- Si dangling bond (backed by two N and one O) with added Cl near the interface of SiO2 on Si3N4, in the amorphous Si3N4, 0.7 Å away from interface 2: hybrid DFT (HSE06) (remark: one site in one model; shallow levels aren't counted; a lower structure may be missing) stable charge q between the valence and conduction band edges of a-Si3N4 0.00 e